Simulation summary

hybrid DFT (HSE06) gives monoclinic Li6Br5Cl [C2/m, no. 12] a computed bandgap energy of 6.28 eV.
DFT (r2SCAN) predicts that tetragonal TiHf4N5 [I4/m, no. 87] has a DOS at E_F of 0.30 per eV per atom.
DFT (r2SCAN) predicts that tetragonal Ga4Y3La [P4/mmm, no. 123] has an unscreened free-carrier plasma energy ħω_p of 4.08 eV, a minimum unscreened ħω_p over polarizations of 3.91 eV, an energy of the lowest plasmon mode of 13.31 eV, a plasmonic FOM (−Re ε/Im ε) at 633 nm of 0.12, a solar absorptance at zero transmittance of 39 % and a visible light transmission (VLT) through a 10 nm film of 16 %.
r2SCAN+U gives cubic Fe4Cu3LuO12 [Im-3, no. 204] an average partial charge on lutetium by Bader partitioning of 2.25 e, an average partial charge on copper by Bader partitioning of 1.27 e, an average partial charge on iron by Bader partitioning of 1.93 e and an average partial charge on oxygen by Bader partitioning of -1.15 e.